Relaxed structures from a DFT study of the reaction AlH(CH3)2* → AlH(CH3)* + CH3* on Al/Sc-terminated Al3Sc(111) precovered with 4.3 N(CH3)2 per nm²

They can include metastable forms and reference structures, such as a clean host or a free molecule. Learned potentials proposed many of the starting structures, and made any amorphous part.

A slab (Al48C10H30N5Sc16), relaxed in rev-vdW-DF2 with the first 32 atoms held:
109
Lattice="11.5808 0 0 -5.7904 10.0292 0 0 0 25" pbc="T T F"
Sc 0 0 6
Al 2.895 0 6
Sc 5.79 0 6
Al 8.686 0 6
Al -1.448 2.507 6
Al 1.448 2.507 6
Al 4.343 2.507 6
Al 7.238 2.507 6
Sc -2.895 5.015 6
Al 0 5.015 6
Sc 2.895 5.015 6
Al 5.79 5.015 6
Al -4.343 7.522 6
Al -1.448 7.522 6
Al 1.448 7.522 6
Al 4.343 7.522 6
Al 1.448 0.836 8.364
Al 4.343 0.836 8.364
Al 7.238 0.836 8.364
Al 10.133 0.836 8.364
Sc 0 3.343 8.364
Al 2.895 3.343 8.364
Sc 5.79 3.343 8.364
Al 8.686 3.343 8.364
Al -1.448 5.85 8.364
Al 1.448 5.85 8.364
Al 4.343 5.85 8.364
Al 7.238 5.85 8.364
Sc -2.895 8.358 8.364
Al 0 8.358 8.364
Sc 2.895 8.358 8.364
Al 5.79 8.358 8.364
Al 0.025 1.714 10.716
Sc 8.749 1.711 10.68
Al 1.46 4.193 10.709
Al 4.35 4.165 10.68
Al 7.3 4.195 10.744
Sc 0.067 6.718 10.717
Al 2.937 6.738 10.72
Al -4.328 9.193 10.699
Al 4.34 9.193 10.717
Al 5.768 1.663 10.82
Al -2.89 6.676 10.812
Sc 5.809 6.688 10.795
Al -1.412 9.21 10.773
Sc 2.88 1.692 10.877
Al -1.419 4.201 10.877
Al 1.466 9.218 10.854
Al 7.19 2.484 12.908
Al -1.507 7.503 12.939
Al 8.776 0.048 12.998
Al 5.709 4.807 12.97
Al 0.165 4.983 13.031
Sc 2.936 5.01 12.975
Al -3.026 9.84 13.039
Sc 5.791 10.026 12.983
Al 4.313 7.567 13.214
Al -1.318 2.511 13.348
Al 4.284 2.503 13.437
Al 1.587 7.522 13.404
Al 7.131 7.52 13.438
Sc 8.642 4.988 13.509
Sc 0.002 10.007 13.53
Al 1.431 2.536 13.822
N 9.372 3.399 14.937
N 5.009 1.474 15.022
N 7.581 6.451 15.064
N 0.965 8.466 15.052
H -1.297 5.318 15.175
H -1.771 9.621 15.212
H 8.11 1.752 15.328
H 5.783 5.295 15.282
H -0.583 7.059 15.326
H 2.704 9.673 15.386
H 6.271 3.112 15.466
H -2.417 7.795 15.471
N 1.456 2.449 15.696
C -1.418 4.354 15.722
C 4.18 0.53 15.785
H 0.218 0.744 15.822
C 8.802 2.417 15.863
H -0.391 4 15.92
H 2.63 4.181 15.95
C 6.484 5.901 15.878
C 0.192 7.563 15.914
C 2.001 9.03 15.934
H 3.178 0.933 16.001
C 5.603 2.412 15.983
C -3.228 7.286 16
H 9.584 1.792 16.33
H 5.888 6.708 16.352
H 0.84 6.784 16.366
H 2.605 8.23 16.411
C 0.765 1.448 16.477
H 4.83 3 16.509
H -3.871 8.06 16.468
C 2.081 3.434 16.55
H 4.685 0.25 16.727
H 6.188 1.866 16.746
H 8.243 2.922 16.671
H -1.927 4.585 16.673
H 6.886 5.258 16.686
H -0.301 8.11 16.74
H 1.536 9.63 16.741
H -2.789 6.68 16.815
H 1.45 0.841 17.112
H 0.025 1.9 17.174
H 1.34 3.985 17.174
H 2.803 2.981 17.265
